{"compound": "Ti3MoGe2", "space_group": "P-3m1", "method": "r2SCAN", "heat of formation [eV per atom]": -0.54}
{"compound": "MoNb2TaW2", "space_group": "Amm2", "method": "LDA", "remark": "doubtful: it includes the strain energy of another functional's geometry", "heat of formation [eV per atom]": -0.07}